DFT results

Q: What does r²SCAN give for substitutional In on the Au site (8-fold site) in tetragonal Au₃NbZr₄ in #123 (1 in 12)?
A: The average DOS within approximately ±0.4 eV of the Fermi level is 1.037 states/eV per atom.

Q: What does HSE give for a neutral S vacancy (site 4 of 4) in orthorhombic MoNbS₈Zr₂ in #44 (24-atom cell)?
A: The average DOS within approximately ±0.4 eV of the Fermi level is 0.283 states/eV per atom.